{"formula": "V₂RhC", "sg": "P6₃/mmc", "case": "(11-20) face, 7.1 Å film", "xc": "SOGGA", "remark": "doubtful: it includes the strain energy of another functional's geometry", "surface energy [J/m²]": 3.3}
{"formula": "IrIn₂O₆", "sg": "Pnnm", "case": "(001) face, 17.4 Å film", "xc": "PET-MAD-S 1.6 (machine-learned potential)", "surface energy [J/m²]": 1.5}
{"formula": "Ba₂Ir₃O₈", "sg": "C2/m", "case": "(110) face, 16.7 Å film", "xc": "DFT-PBEsol", "surface energy [J/m²]": 0.8}
{"formula": "PbTi₂O₅", "sg": "Pmmn", "case": "(100) face, 3.7 Å film", "xc": "SevenNet-l3i5 (machine-learned potential)", "surface energy [J/m²]": 0.5}
{"formula": "Pd6Ge2S", "sg": "P-62m", "case": "(10-10) surface, 12.0 Å film", "xc": "r2SCAN+SOC", "remark": "doubtful: it includes the strain energy of another functional's geometry", "surface energy [J/m²]": 1.3}
{"formula": "Sn3P4", "sg": "R-3m", "case": "(11-20) surface, 6.1 Å film", "xc": "DFT-r2SCAN", "surface energy [J/m²]": 0.5}
{"formula": "LaLuO₃", "sg": "P6₃/mmc", "case": "(11-20) face, 3.8 Å film", "xc": "DFT-r2SCAN", "surface energy [J/m²]": 1.1}
{"formula": "Sc2TeS", "sg": "P63/mmc", "case": "(11-20) surface, 9.5 Å film", "xc": "MACE-MPA-0 (machine-learned potential)", "surface energy [J/m²]": 0.8}
{"formula": "IrAl₃", "sg": "Cmcm", "case": "(001) face, 12.7 Å film", "xc": "MS-B86bl", "remark": "doubtful: it includes the strain energy of another functional's geometry", "surface energy [J/m²]": 1.9}
{"formula": "Ag₂GeS₂Te", "sg": "Imm2", "case": "(100) face, 8.3 Å film", "xc": "SevenNet-0 (machine-learned potential)", "surface energy [J/m²]": 0.2}
{"formula": "SrAuAg₂", "sg": "R3m", "case": "(11-20) face, 4.7 Å film", "xc": "DFT (LDA)", "surface energy [J/m²]": 1.1}
{"formula": "Fe₃Co₂Pd", "sg": "P4/mmm", "case": "(110) face, 3.8 Å film", "xc": "DFT-r2SCAN", "surface energy [J/m²]": 2.2}
{"formula": "TaNbCrRu", "sg": "P4mm", "case": "(110) face, 6.6 Å film", "xc": "DFT-PBEsol", "surface energy [J/m²]": 3.0}
{"formula": "α-cristobalite SiO₂", "sg": "P4₁2₁2", "case": "(001) face, 8.8 Å film", "measured": "SiO2 (phase not stated): mean surface energy 0.307 J/m² (silica)", "xc": "DFT-HSE06", "surface energy [J/m²]": 2.1}
{"formula": "Sc4FeCo3", "sg": "I4/mmm", "case": "(100) surface, 4.3 Å film", "xc": "DFT-r2SCAN", "surface energy [J/m²]": 1.5}
{"formula": "cubic Cs₂AgFeCl₆", "case": "(110) face, 14.3 Å film", "xc": "DFT-PBEsol", "remark": "not the ground state", "surface energy [J/m²]": 0.2}
{"formula": "CoV", "sg": "Pm-3m", "case": "(110) surface, 12.1 Å film", "xc": "N12", "remark": "doubtful: it includes the strain energy of another functional's geometry", "surface energy [J/m²]": 2.5}
{"formula": "SrMgPd", "sg": "Pnma", "case": "(100) face, 7.5 Å film", "xc": "optB88-vdW", "remark": "doubtful: it includes the strain energy of another functional's geometry", "surface energy [J/m²]": 0.9}
{"formula": "MgZr5Zn4", "sg": "P4/mmm", "case": "(101) surface, 13.0 Å film", "xc": "DFT-HSE06", "remark": "doubtful: it includes the strain energy of another functional's geometry", "surface energy [J/m²]": 1.8}
{"formula": "SrScIn", "sg": "P4/nmm", "case": "(100) face, 12.3 Å film", "xc": "DFT-HSE06", "remark": "doubtful: it includes the strain energy of another functional's geometry", "surface energy [J/m²]": 0.9}
{"formula": "Zr₃Fe", "sg": "Cmcm", "case": "(100) face, 6.5 Å film", "xc": "DFT-HSE06", "remark": "doubtful: it includes the strain energy of another functional's geometry", "surface energy [J/m²]": 1.8}
{"formula": "Ag4Cu", "sg": "I4/m", "case": "(101) surface, 10.0 Å film", "xc": "DFT-HSE06", "remark": "doubtful: it includes the strain energy of another functional's geometry", "surface energy [J/m²]": 1.0}
{"formula": "CoAl₁₂", "sg": "Im-3", "case": "(001) face, 11.1 Å film", "xc": "DFT-HSE06", "remark": "doubtful: it includes the strain energy of another functional's geometry", "surface energy [J/m²]": 1.0}
{"formula": "HfPd₅In₄", "sg": "P4/mmm", "case": "(110) face, 7.0 Å film", "xc": "r2SCAN+SOC", "remark": "doubtful: it includes the strain energy of another functional's geometry", "surface energy [J/m²]": 1.0}
{"formula": "ordered K₀.₅Li₀.₅CuCl₂", "sg": "I222", "case": "(001) face, 16.0 Å film", "xc": "mBEEF", "remark": "doubtful: it includes the strain energy of another functional's geometry", "surface energy [J/m²]": 0.1}
{"formula": "BaAgSn", "sg": "P4/nmm", "case": "(100) face, 7.3 Å film", "xc": "r2SCAN+SOC", "surface energy [J/m²]": 0.6}
{"formula": "HfO₂", "sg": "Pmn2₁", "case": "(010) face, 10.2 Å film", "xc": "DFT (LDA)", "remark": "doubtful: it includes the strain energy of another functional's geometry", "surface energy [J/m²]": 1.4}
{"formula": "PdNi₄", "sg": "C2/m", "case": "(001) face, 15.9 Å film", "xc": "MEAM (force field)", "surface energy [J/m²]": 2.0}
{"formula": "Hf₂NiZnN", "sg": "P4/nmm", "case": "(100) face, 10.2 Å film", "xc": "DFT-PBEsol", "surface energy [J/m²]": 1.8}
{"formula": "TaSiP", "sg": "P4/nmm", "case": "(100) face, 5.1 Å film", "xc": "HISS", "remark": "doubtful: it includes the strain energy of another functional's geometry", "surface energy [J/m²]": 2.5}
{"formula": "Cu₂HgSiS₃Se", "sg": "Cm", "case": "(010) face, 15.5 Å film", "xc": "WC", "remark": "doubtful: it includes the strain energy of another functional's geometry", "surface energy [J/m²]": 0.5}
{"formula": "Co₄AgAl₅", "sg": "P4/mmm", "case": "(110) face, 4.0 Å film", "xc": "DFT-r2SCAN", "surface energy [J/m²]": 2.2}